First-principles data

m-ZrO2, Ru substitutional on Zr, charge +2, spin 1, about C1 symmetry, nucleus: Zr with 7 O at 2.04 to 2.27 Å, 3.45 Å from the atom with the most spin / HSE06 (remark: hardly checked against measurements for such a metal; the ground state is unsure; the isotropic part is numerically unsure by about 3 MHz; the isotropic part lacks core polarization) / ⁹¹Zr Fermi contact term A_iso: -5.04 MHz